DFT-r2SCAN gives MnFe7Pd6Ni2 [C2] a theoretical bandgap energy of 0.0 eV.
DFT-HSE06 gives a (100) film of ZrRu2Si2 (about 8 Å thick (on the ordered crystal's own axes)) a mean density of states in a window of roughly ±0.2 eV centred on E_F of 0.375 states/eV per atom.
DFT-HSE06 gives the (010) surface of BaAg2Te2 [Pnma] (6.9 Å film) (remark: doubtful: it includes the strain energy of another functional's geometry) an E_surf of 0.4 J m-2.
DFT-PBEsol predicts that Y3AgAl3Ge2 [P-62m] has a bulk modulus B_0 of 88 GPa.
SOGGA predicts that a neutral Ni vacancy (site 2 of 4) in Ni9Zn2Sb [P4/mmm] (48-atom cell) has a mean density of states in a window of roughly ±0.4 eV centred on E_F of 1.117 states/eV per atom, a spin polarization around the Fermi energy of -28.31 %, a total spin moment per cell of 8.78 Bohr magnetons and a largest atomic spin magnetic moment of 0.479 Bohr magnetons.
MGGAC gives B2AsP [P-4m2] a median of the energy distribution of optical transitions of 6.736 eV.
DFT-r2SCAN gives a neutral phosphorus monovacancy (site 5 of 5) in In4Ga2P5As [Pm] (supercell size: 24 atoms, reference: pure elements) a formation enthalpy of 2.7 eV.
DFT-HSE06 gives silicon-site nitrogen in BaSi2 [P4332] (6.25% N doping) a theoretical energy gap between occupied and unoccupied states of 0.000 eV.
PET-OMat-S (machine-learned potential) gives MgPt4Zn2Ge [P4/mmm] a bulk modulus B_0 of 153 GPa.
DFT-r2SCAN predicts that Ta4Co7RuAl4 [P-43m] has a formation energy from the elements of -0.5 eV per atom.
DFT-r2SCAN predicts that ordered SrPbSi0.75Ge0.25 [Pm] has an average volume per atom of 29 A^3/atom.
DFT-r2SCAN gives neutral oxygen at an interstitial site in UWB4 [Cmmm] (supercell size: 24 atoms, reference: pure elements) (remark: doubtful: it includes the strain energy of another functional's geometry) a formation enthalpy of -0.2 eV.
HISS gives the Ni3Cu(010) surface [C2/m] (6.2 Å thick layer) (remark: doubtful: the run may have ended in a false, metastable or unconverged electronic or spin state) a net magnetization of 0.7 μ_B/atom.
DFT-PBEsol gives the TaW2Mo8(110) surface [C2/m] (12.4 Å thick layer) a mean density of states in a window of roughly ±0.2 eV centred on E_F of 0.742 states/eV per atom.
vdW-DF-cx gives TiNb3C2P2 [P3m1] a mean density of states in a window of roughly ±0.2 eV centred on E_F of 0.276 states/eV per atom.
DFT-r2SCAN predicts that ScZrIn [I4mm] has a cell parameter a of 3.358 Å, a c of 12.21 Å, a ρ of 6.058 g/cm^3, a mean distance to the closest neighbouring atom of 3.115 Å and a shortest interatomic distance of 3.108 Å.